DFT results

With HSE06 on r2SCAN+rVV10 geometries, we obtain for a 5-layer stack of WS2 in AbA BaB CbC BaB AbA stacking (registry given bottom first, anions in caps) (remark: not checked against measurements) a mean electrostatic potential at layer 2's atoms minus layer 1's (from the bottom) of 6.7 mV, a mean electrostatic potential at layer 3's atoms minus layer 2's (from the bottom) of 49.7 mV, a mean electrostatic potential at layer 4's atoms minus layer 3's (from the bottom) of -49.7 mV and a mean electrostatic potential at layer 5's atoms minus layer 4's (from the bottom) of -6.8 mV.

With rev-vdW-DF2, we obtain for a WSe<sub>2</sub> multilayer with 4 layers in AbA BaB AbA BaB registry (registry given bottom first, anions in caps) (remark: not checked against measurements) a mean electrostatic potential at layer 2's atoms minus layer 1's (from the bottom) of 9.7 mV, a mean electrostatic potential at layer 3's atoms minus layer 2's (from the bottom) of 0.0 mV and a mean electrostatic potential at layer 4's atoms minus layer 3's (from the bottom) of -9.7 mV.